Computed values

| Crystal | Case | Functional | Remark | Result |
|---|---|---|---|---|
| vacant O site near the boundary between non-crystalline HfO2 and non-crystalline InGa3Zn2O8 | within non-crystalline InGa3Zn2O8, 0.7 Å from interface no. 2 | DFT (r2SCAN) | one site in one model; one charge is only metastable; a lower structure may be missing; the same calculation in HSE06 missed its lab check | Fermi level above the amorphous InGa3Zn2O8 VBM at which charge states +2 and +1 have equal formation energy 2.86 eV |
| Sn on Ga's site with added H near the interface of amorphous Al2O3 on amorphous InGa3Zn2O8 | 0.7 Å into the amorphous InGa3Zn2O8 from interface 1 | HISS | one site in one model; a metastable level in HSE06; the same calculation in HSE06 missed its lab check | Fermi level above the amorphous InGa3Zn2O8 VBM at which charge states +1 and 0 have equal formation energy 2.62 eV |